Formula & Space group & Case & Functional & VBM depth below vacuum [eV] \\
\hline
monoclinic Sr2ZnGeN(010) slab & P2_1/m & thickness t = 3.8 Å & r²SCAN & 2.40 \\
SiGe & Fmmm & (010) surface, 14.3 Å film, hydrogen-capped & r²SCAN & 4.41 \\
SrS2O6 & - & freestanding sheet & r²SCAN & 8.35 \\
monoclinic Sr2SiF8(001) slab & C2/m & thickness t = 13.1 Å & vdW-DF3-opt2 & 6.54 \\
monoclinic SrMoO4(001) slab & P2_1/c & thickness t = 7.0 Å & HISS & 8.99 \\
chalcopyrite CuGaSe2(110) slab & - & thickness t = 4.0 Å & GGA-PBEsol & 5.61 \\
cubic Cs2PoI6(111) slab & Fm-3m & thickness t = 20.3 Å & r2SCAN+rVV10 & 5.99 \\
monoclinic RbTlO(110) slab & C2/m & thickness t = 10.6 Å & GGA-PBEsol & 2.95 \\